Calculated properties

Task: estimate the r²SCAN result for layered hexagonal AlN with Zr donors on 6.25% of the cation sublattice and compensating metal-site vacancies on 2.08% of it, flat layers imposed (clamped to the wurtzite phase's (0001) plane at 0% biaxial strain, one quasi-random Al44Zr3N48 cell) (remark: not checked against measurements).
Answer: energy relative to the wurtzite film 333.6 meV per formula unit

Q: What does HSE give for a Pt_Al center in alpha-Al₂O₃ (R3̄c, No. 167) (charge -2, spin 1/2, about C1 symmetry, nucleus: O with 3 Al at 1.76 to 1.89 Å and 1 Pt at 2.02 Å, 2.02 Å from the atom with the most spin) (remark: this charge is never the stable one)?
A: The local p-channel spin population (PAW-sphere projection) is 0.021 electrons.

Task: estimate the r2SCAN on r2SCAN+rVV10 geometries result for a C atom (in C4H13N2Si; bonded to 3 H and C; one of 2 alike) of the adsorbed product of the step N-SiH2(NEt2)* + NH2 → N-SiH(NH2)(NEt2)* + H (earlier: SiH2(NEt2)2 binds at N-H and loses NEt2 as HNEt2) on β-Si3N4(0001) with 6.0 NH2 and 6.0 NH per nm² (coverage 0.67 per nm²) (remark: the product may have lower forms).
Answer: ground-state Bader charge of C -0.01 e, Bader charge on C in the core-hole state, including the charge of the hole -1.11 e, Bader electron gain ΔN of the adsorbate in response to core ionization (overestimates the transferred charge) 0.06 and spread of initial-state C 1s binding-energy shifts over like sites (maximum minus minimum) 0.14 eV

Task: estimate the optB88-vdW//rev-vdW-DF2 result for the step in which adsorbed MoCl₅ and adsorbed SiH₃ react to give adsorbed MoCl₄ and adsorbed SiH₃Cl on Si-terminated Mo₅Si₃(110) (remark: the same calculation in rev-vdW-DF2 missed its lab check; a much lower path may exist; only an estimate, as no saddle converged; further bonds break past the saddle).
Answer: ΔE‡ from the separately adsorbed reactants 2.46 eV

Task: estimate the r2SCAN on r2SCAN+rVV10 geometries result for an unsupported ultrathin film of rutile-phase GeO₂ (P42/mnm) consisting of 10 cation planes parallel to (001) (2×2 cell, with 8 H2O taken up on each face per 78 Å² cell) (remark: not checked against measurements; sensitive to the arrangement of H).
Answer: absolute difference in E_vac between the top and bottom surfaces 0.00 eV

Q: What does rev-vdW-DF2 give for adsorbed SiH₃Cl on the Si-terminated tetragonal-phase MoSi₂(112) slab with a preadsorbed N(CH₃)₂ coverage of 4.0 nm⁻² (1.24 nm² cell)?
A: The d_Si–H of the adsorbed species is 1.49 angstrom and the d_Si–Cl of the adsorbed species is 2.07 angstrom.

Task: estimate the RPBE on r2SCAN geometries result for vacancy-mediated nickel diffusion in RhSi (Pnma, No. 62) (on Rh's site, paired with a vacancy of Rh, axes b < a < c, rich limits set by the pure elements or spontaneous vacancies, ignoring other compounds) (remark: the same calculation in r2SCAN missed its lab check; diffusion in real samples may be far faster).
Answer: activation energy of diffusion with equilibrium vacancies, Rh-rich 5.09 eV and activation energy of diffusion with equilibrium vacancies, Si-rich 3.51 eV

Q: What does HISS give for oxygen interstitial near the heterointerface of an amorphous Al₂O₃ film on amorphous In₃GaZn₂O₈ (2.7 Å into the amorphous In3GaZn2O8 from interface 1, bonded to 1 In + 1 O + 1 Zn at charge +1, bonded to 2 Ga + 1 In at charge -2, Fermi level at the VBM of amorphous In3GaZn2O8, against O2 molecules) (remark: one site in one model; not checked against measurements)?
A: The E^f (q = -1) is 3.92 eV.

Task: estimate the PBEsol on HSE06 geometries result for a Ti_Ga center in cubic GaP (charge 0, spin 1/2, about D2 symmetry, nucleus: P with 4 Ga at 2.36 Å, 5.96 Å from the atom with the most spin, mean of 4 alike) (remark: another electronic state than HSE06's).
Answer: Voronoi spin population of the atom 0.002 electrons

Q: What does HSE give for a V_O–2H complex near the o-Hf₀.₅Zr₀.₅O₂(100)/a-Al₂O₃ interface (0.7 Å into the amorphous Al2O3 from interface 1) (remark: one site in one model; not checked against measurements)?
A: The total binding energy with respect to 2 isolated H atoms (positive = stable), with the charge state held at +1 is 3.99 eV, the total binding energy with respect to 2 isolated H atoms (positive = stable), with the charge state held at 0 is 6.06 eV and the binding energy (positive if bound) relative to 2 free H atoms (Fermi level at the CBM of orthorhombic Hf0.5Zr0.5O2) is 6.06 eV.

Q: What does r2SCAN+rVV10 give for In4 cluster on Ir(111) (unreacted with the surface) (remark: this method missed its lab check; a larger cell may hold a lower, longer shape)?
A: The energy of the non-flat (heaped or upright) geometry referenced to the flat-lying geometry is 1.16 eV.

Q: What does HSE give for the Ti_Mg–N_O complex in B1 MgO (charge -1, spin 1, about C2 symmetry, nucleus: O with 6 Mg at 2.09 to 2.12 Å, 4.71 Å from the atom with the most spin, mean of 4 alike)?
A: The isotropic hyperfine interaction with the oxygen-17 nucleus is -0.40 MHz, the ¹⁷O dipolar hyperfine coupling T (A∥ = a_iso + 2T) is -0.12 MHz, the ¹⁷O quadrupole coupling constant is 0.12 MHz and the Voronoi spin population of the atom is 0.001 electrons.

Task: estimate the DD-RSH-CAM result for a Ca_La center in cubic La₂O₃ (on the 24d site with 6 O neighbours at a mean 2.45 Å) (remark: r2SCAN misplaces the host's 4f levels; the host's gap may be too wide; this method missed its lab check).
Answer: (+1/+2) double donor level above the valence band 1.39 eV, (+1/+2) double donor level below the conduction band 4.83 eV, (-1/+1) transition level above the valence band 2.00 eV and (-1/+1) transition level below the conduction band 4.21 eV

Task: estimate the transition-state theory with Eckart tunneling on r2SCAN-D4//ωB97X-D3(BJ) result for the gas-phase protolysis MgCp2 + HCl → MgCpCl + CpH (remark: the same calculation in ωB97M-V missed its lab check on rates; a lower saddle may exist).
Answer: log₁₀[k_∞(100 °C)/(cm³ molec⁻¹ s⁻¹)] -14.4, log₁₀[k_∞(200 °C)/(cm³ molec⁻¹ s⁻¹)] -13.9, log₁₀[k_∞(300 °C)/(cm³ molec⁻¹ s⁻¹)] -13.6 and log₁₀[k_∞(400 °C)/(cm³ molec⁻¹ s⁻¹)] -13.3

Task: estimate the r²SCAN result for the 13 non-hydroxyl O atoms (those within 4 Å of the defect) at interstitial H (charge +1; as a hydroxyl; nearest metals Ga at 2.4 Å, Ga at 2.5 Å, Ga at 2.9 Å, Ga at 3.0 Å and Ga at 3.0 Å) in amorphous gallium zinc oxide with an atomic Ga:Zn ratio of 5:1 (remark: not checked against measurements; a learned potential made the glass; without the cell's charged background, about 0.2 eV higher per unit of positive charge).
Answer: average initial-state O 1s BE shift vs. the same atoms in the defect-free cell 0.09 eV

Task: estimate the DD-PBE0 on HSE06 geometries result for the Cᵢ–Sc_Si complex in 4H-SiC (P6₃mc, No. 186) (4H polytype, charge -2, spin 1/2, on the quasi-cubic site of Si, about Cs symmetry, nucleus: Si with 5 C at 1.86 to 1.94 Å, 1.86 Å from the atom with the most spin).
Answer: Voronoi spin population of the atom 0.016 electrons

Task: estimate the ωB97M-V//r2SCAN+rVV10 result for the reaction Al* + 3 F* + en(g) → Al vacancy + AlF3(en)(g) (en = ethylenediamine) at a top Al atom (originally bonded to 6 F) on sixfold-coordinated site on the α-AlF₃ (011̄2) surface (1.92 nm² cell) (remark: not checked against measurements).
Answer: ΔE_overall per atom removed 3.42 eV

Task: estimate the r²SCAN result for a 180° domain wall lying on (112̄0) in R3c LiNbO₃ (the Y wall, at -2% biaxial strain across the polar axis) (remark: not checked against measurements).
Answer: domain wall energy 186.7 mJ/m², ΔE‡ for a one-step displacement of the whole domain wall, per wall area 45.3 mJ/m² and ΔP across the domain wall 175.0 μC cm⁻²

Task: estimate the r2SCAN ΔSCF result for the In_Ge–Bi_Ge complex in diamond-cubic Ge (Fd3̄m, No. 227) (at the measured lattice, charge 0, atom: In with 3 Ge at 2.53 to 2.54 Å and 1 Bi at 2.81 Å, part of the defect) (remark: such values missed their lab check, which had only other elements; one k-point can split like atoms by about 0.3 eV).
Answer: ΔE_B(In 3d) relative to In_Ge (q = -1) 0.46 eV, In 3d BE shift due to initial-state effects, relative to the In-on-Ge defect at q = -1 0.47 eV and final-state component of the In 3d CLS (vs. In_Ge with q = -1) -0.01 eV

Task: estimate the HSE result for a Nᵢ center in InGaZnO₄ (P2/m, No. 10) (Ga and Zn ordered in rows, charge 0, spin 1/2, about Cs symmetry, nucleus: In with 5 O at 2.16 to 2.19 Å and 1 N at 2.18 Å, 2.18 Å from the atom with the most spin) (remark: the isotropic part lacks core polarization).
Answer: smallest-magnitude principal value of the ¹¹⁵In hyperfine tensor -131 MHz, A(¹¹⁵In) principal value (second largest in magnitude) -136 MHz and ¹¹⁵In HFC tensor principal value of greatest magnitude -145 MHz

Q: What does CCSD(T)//ωB97X-D3(BJ) give for gas-phase negative ion formation via e⁻ + FeCl(CO)₃ → Fe(CO)₃ + Cl⁻ (remark: not checked against measurements; some of this molecule's thresholds have a large triples correction; a ground state's spin is unsure; spin-contaminated)?
A: The thermodynamic energy threshold E_thr at 0 K is 0.08 eV.

Q: What does rev-vdW-DF2 give for adsorbed CH₂CHCHC on Ni–Si-terminated NiSi(010) (lattice constants ordered b < a < c)?
A: The d(C_ads–Si_surf), shortest is 1.88 angstrom, the d(C_ads–Ni_surf), shortest is 2.23 angstrom, the longest C-C bond length in the adsorbate is 1.47 angstrom and the max. C-H bond length (adsorbate) is 1.10 angstrom.

Q: What does r2SCAN+rVV10 give for the reaction CH3(g) + H* → CH4(g) (abstraction by a radical) at a surface N adatom on H-covered AlN(0001)-2×2 with N adatoms (1.00 nm² cell)?
A: The d(C–H) at the TS (bond formed) is 1.24 angstrom, the TS bond length of the N–H bond that is cleaved is 1.35 angstrom and the lower limit of the transition-state imaginary frequency is 1025 cm^-1.

Q: What does r2SCAN+rVV10 give for cleavage on the (0001) plane of ZrS2 (P-3m1) (1T polytype, cut between atomic planes 2.97 Å apart, with S outermost on both sides) (remark: on a k-mesh that may miss the band edges)?
A: The computed E_g (rigid opening δ = 0.15 Å) is 1.21 eV, the computed E_g (rigid opening δ = 0.3 Å) is 1.24 eV, the computed E_g (rigid opening δ = 0.45 Å) is 1.27 eV, the computed E_g (rigid opening δ = 0.6 Å) is 1.29 eV, the computed E_g (rigid opening δ = 0.64 Å) is 1.30 eV and the computed E_g (rigid opening δ = 0.8 Å) is 1.32 eV.